- CdPo (cadmium polonide) (F4̄3m): G0W0 from HSE06 with spin-orbit coupling signed inversion gap at the G0W0 level (negative when bands are inverted) -0.63 eV, G0W0 class margin 0.63 eV
- InZnSbTe (R3m): G0W0 from HSE06 with spin-orbit coupling signed inversion gap at the G0W0 level (negative when bands are inverted) 1.02 eV, lasting inversion energy E_inv at the G_0W_0 level 1.02 eV
- GeSb₄Se₄ (P3̄m1): G0W0 from HSE06 with spin-orbit coupling signed inversion gap at the G0W0 level (negative when bands are inverted) -0.67 eV, G0W0 class margin 0.66 eV
- Ca9Sn3O2 (P-3m1): G0W0 from HSE06 with spin-orbit coupling signed inversion gap at the G0W0 level (negative when bands are inverted) 0.87 eV, G0W0 class margin 0.87 eV
- Ge₂Sb (R3̄m): G0W0 from HSE06 with spin-orbit coupling signed inversion gap at the G0W0 level (negative when bands are inverted) 0.53 eV, G0W0 class margin 0.53 eV
- lead sulfide Pb₆S₅ (C2/m): G0W0 from HSE06 with spin-orbit coupling signed inversion gap at the G0W0 level (negative when bands are inverted) -0.13 eV, G0W0 class margin 0.07 eV, lasting inversion energy E_inv at the G_0W_0 level -0.07 eV
- Bi2Sb2S3 (R-3m): G0W0 from HSE06 with spin-orbit coupling signed inversion gap at the G0W0 level (negative when bands are inverted) -1.32 eV, G0W0 class margin 0.78 eV
- LiCdBi intermetallic (F4̄3m): G0W0 from HSE06 with spin-orbit coupling signed inversion gap at the G0W0 level (negative when bands are inverted) -1.05 eV, G0W0 class margin 1.05 eV, lasting inversion energy E_inv at the G_0W_0 level 0.00 eV